| formula | case | functional | remark | defect formation energy, q = 0 [eV] |
|---|---|---|---|---|
| oxygen interstitial (O_i) in a-In-Ga-Zn-O with In:Ga:Zn = 1:3:2 | at a site where it rests at charge 0 as a peroxide ion, with O bonded to Ga at 1.87 Å, Zn at 2.03 Å, and O bonded to Zn at 2.13 Å, In at 2.20 Å, Fermi level at the conduction band minimum, against ½O2 | r2SCAN | a learned potential made the glass; not checked against measurements, and a related check on crystals missed; one site in one model; includes a lasting rearrangement of the glass | 0.69 |